First-principles data

## NaI (Fm-3m)
r²SCAN results
electronic permittivity by r2SCAN: 3.21
observed: electronic permittivity 2.91 (rock-salt, square of optical refractive index)

## TbAgSe₂ (P2₁2₁2₁)
r²SCAN results
electronic permittivity by r2SCAN: 7.77

## In₂SeS (C2/c)
r²SCAN results
electronic permittivity by r2SCAN: 11.23

## wurtzite CdTe (P6₃mc)
r²SCAN results
electronic permittivity by r2SCAN: 7.27
observed: CdTe (F-43m): electronic permittivity 7.13

## Zn3TeO6 (R3)
r²SCAN results
electronic permittivity by r2SCAN: 4.18

## Hf₃SiO₈ (Cm)
r²SCAN results
electronic permittivity by r2SCAN: 4.35

## chalcopyrite AgGaS2 (I-42d)
r²SCAN results
electronic permittivity by r2SCAN: 6.22
observed: electronic permittivity 5.7 (chalcopyrite)

## LiBiF4 (I41/a)
r²SCAN results
electronic permittivity by r2SCAN: 2.77

## Cd₃AsBr₃ (Pm)
r²SCAN results
electronic permittivity by r2SCAN: 5.02

## CsSrBiO₃ (P6₃mc)
r²SCAN results
electronic permittivity by r2SCAN: 3.66

## LuZnGaO4 (P2/m)
r²SCAN results
electronic permittivity by r2SCAN: 3.91

## TlClO₂ (Cmcm)
r²SCAN results
electronic permittivity by r2SCAN: 3.81

## Ba₂MgTeO₆ (Fm-3m)
r²SCAN results
electronic permittivity by r2SCAN: 3.75

## NaZrMnH₆ (P3m1)
r²SCAN results
electronic permittivity by r2SCAN: 7.69

## MgAl₂Se₄ (R-3m)
r²SCAN results
electronic permittivity by r2SCAN: 5.25

## PbBi₂O₃(TeO₃) (Cmc2₁)
r²SCAN results
electronic permittivity by r2SCAN: 5.74

## CuScS2 (P3m1)
r²SCAN results
electronic permittivity by r2SCAN: 9.34

## Cs₃Ag₂Ge₂Cl₉ (Cm)
r²SCAN results
electronic permittivity by r2SCAN: 3.76

## PbCN₂ (C2/m)
r²SCAN results
electronic permittivity by r2SCAN: 5.52

## PbC₄O₄ (C2/m)
r²SCAN results
electronic permittivity by r2SCAN: 3.91

## Cu3PSe3S (Pmn21)
r²SCAN results
electronic permittivity by r2SCAN: 10.91

## Cs₃AuO (R3c)
r²SCAN results
electronic permittivity by r2SCAN: 4.15

## AlRhO₃ (R3m)
r²SCAN results
electronic permittivity by r2SCAN: 5.70

## CaMgHf₂N₄ (R-3m)
r²SCAN results
electronic permittivity by r2SCAN: 7.64

## CsNa₂BP₂ (I4/mmm)
r²SCAN results
electronic permittivity by r2SCAN: 4.47

## scheelite-type LiScF₄
r²SCAN results
electronic permittivity by r2SCAN: 2.44

## NaTlB₂S₆ (P1)
r²SCAN results
electronic permittivity by r2SCAN: 5.27

## YSbBr6 (R3)
r²SCAN results
electronic permittivity by r2SCAN: 4.20

## Mg₂GaTe₂I₃ (P3m1)
r²SCAN results
electronic permittivity by r2SCAN: 5.34

## NaAlSeS (Pna2₁)
r²SCAN results
electronic permittivity by r2SCAN: 4.04

## KICl₂ (Pbca)
r²SCAN results
electronic permittivity by r2SCAN: 3.26

## Tl2CaO2 (R-3m)
r²SCAN results
electronic permittivity by r2SCAN: 6.70